tetragonal Rb2CaBr2I2 (I4/mmm)
functional: HSE06 hybrid DFT
formation energy: -1.96 eV atom⁻¹

ZnSiPSb (I212121)
functional: PET-OMat-S+D3(BJ) (machine-learned potential)
formation energy: -0.04 eV atom⁻¹

orthorhombic Hf5TiIn2 (C222)
functional: r2SCAN+D3(BJ)-ATM
formation energy: -0.18 eV atom⁻¹

rhombohedral Pb4SnSTe4 (R-3m)
functional: DFT (PBEsol)
formation energy: -0.38 eV atom⁻¹